Computed values

crystal & space group & functional & remark & mixing energy relative to TiAl3 and NbAl3 in the Pm-3m structure [meV per atom] \\
\hline
cubic Ti-Nb-Al compound TiNb3Al12 & Im-3m, no. 229 & DFT-LDA & doubtful: it includes the strain energy of another functional's geometry & -0.148 \\